First-principles data

PBEsol predicts that Al₃As₂Ga₂InP₄ in P1 has a cell volume per atom of 22 Å3/atom.

PBEsol gives a (110)-oriented surface of L10 FePt in P4/mmm (thickness t = 7.6 Å) an electronic density of states near the Fermi level (within about 0.2 eV) of 1.093 states/eV per atom and a largest local magnetic moment (spin contribution) of 3.080 Bohr magnetons.

LAK predicts that IrNiRu₂Si₈ in P2/m (remark: doubtful: it includes the strain energy of another functional's geometry) has a formation energy from the elements of -0.2 eV per atom.

LDA predicts that Mg8S3O5 in C2 has a formation energy from the elements of -2.3 eV per atom.